Calculated properties

DFT-r2SCAN gives cubic Sc4IrGa12 (space group #229) a lightness in the CIE L*a*b* color space of 80, a colour parameter a* of 0.00, a b* value of 5 and a chroma C* of 5.
DFT-r2SCAN predicts that tetragonal Ti8PtAg3 (space group #123) has a lightness in the CIE L*a*b* color space of 82, a colour parameter a* of -2, a b* value of 1 and a chroma C* of 2.
DFT-r2SCAN gives YSc5Ni6 (space group Cmmm) a lightness in the CIE L*a*b* color space of 66, a colour parameter a* of 4, a b* value of -3 and a chroma C* of 5.
DFT-r2SCAN predicts that orthorhombic ScPt4 (space group #74) has a lightness in the CIE L*a*b* color space of 82, a colour parameter a* of 1, a b* value of 2 and a chroma C* of 3.
DFT-r2SCAN predicts that monoclinic Y2W2C3 (space group #12) has a lightness in the CIE L*a*b* color space of 71, a colour parameter a* of 3, a b* value of 4 and a chroma C* of 5.
DFT-r2SCAN predicts that orthorhombic Nb4GeC2 (space group #63) has a lightness in the CIE L*a*b* color space of 79, a colour parameter a* of 0.00, a b* value of 5 and a chroma C* of 5.
DFT-r2SCAN gives orthorhombic YRu2B2 (space group #70) a lightness in the CIE L*a*b* color space of 77, a colour parameter a* of -1, a b* value of 5 and a chroma C* of 5.
DFT-r2SCAN gives tetragonal Ba2Au3Ga4Ge (space group #115) a lightness in the CIE L*a*b* color space of 81, a colour parameter a* of 0.00, a b* value of 4 and a chroma C* of 4.
r2SCAN+rVV10 predicts that trigonal In3Sb2 (space group #164) has a lightness in the CIE L*a*b* color space of 85, a colour parameter a* of -1, a b* value of -1 and a chroma C* of 1.
DFT-r2SCAN predicts that rhombohedral NiPt2Zn4 (space group #166) has a lightness in the CIE L*a*b* color space of 82, a colour parameter a* of 5, a b* value of 6 and a chroma C* of 8.
DFT-r2SCAN predicts that MgAl3 (space group Pm-3m) has a lightness in the CIE L*a*b* color space of 95, a colour parameter a* of -1, a b* value of -1 and a chroma C* of 1.
DFT-r2SCAN gives trigonal Sr2MgAg6 (space group #164) a lightness in the CIE L*a*b* color space of 91, a colour parameter a* of -1, a b* value of 4 and a chroma C* of 4.